compound	space group	experimental value	method	computed band gap [eV]
wurtzite HgS	-	HgS (hexagonal, P3121): band gap 2.0 eV (300 K)	TM	0.00
Sn2PbCdTe4	Cmmm	-	vdW-DF-cx	0.00